Calculated properties

Crystal & Space group & System & Theory & Remark & Result \\
\hline
TaAs (tantalum arsenide) & I4_1md, No. 109 & isolated [110] wire in vacuum, 0.8 nm in diameter,, 14 atoms per repeat, as Ta7As7, 300 K, current along the wire, by projection on atomic spheres & r2SCAN & partly reconstructed from the ideal cut; gapped, so only thermal carriers conduct and the value is very unsure & G_undercoordinated/G_total (ballistic) 89.0 % \\
amorphous InGaZnO4 & - & In atom (with a share of the trapped electrons; neighbours O at 2.14, 2.32, 2.46 and 2.47 Å; nearest metal Zn at 3.04 Å; 2.65 Å from the defect) at interstitial H (charge -1; as a hydroxyl; nearest metals Zn at 2.3 Å, Zn at 2.5 Å, Zn at 2.6 Å, In at 2.7 Å and Ga at 3.3 Å) & r2SCAN & a learned potential made the glass; it may ionize in a larger cell; metals trap two of the electrons, and in HSE06 such forms are almost never as stable as charge +1 & gain ΔNs in sphere-integrated s-state occupation, referenced to the same atom in the defect-free system 0.27 \\